| formula | space group | theory | result |
|---|---|---|---|
| NaBiNiO4 | Imma, no. 74 | r2SCAN+U | hole effective mass along a 0.79 m0 |
| CaNiCuSi | R3m, no. 160 | DFT (r2SCAN) | per-atom electron population of the occupied Ni(3d) states 9.0; barycentre of the filled part of the Ni 3d band referenced to the Fermi energy -2.00 eV; per-atom electron population of the occupied Cu(3d) states 9.7; barycentre of the filled part of the Cu 3d band referenced to the Fermi energy -3.64 eV; per-atom electron population of the occupied Si(3p) states 3.7; barycentre of the filled part of the Si 3p band referenced to the Fermi energy -3.43 eV |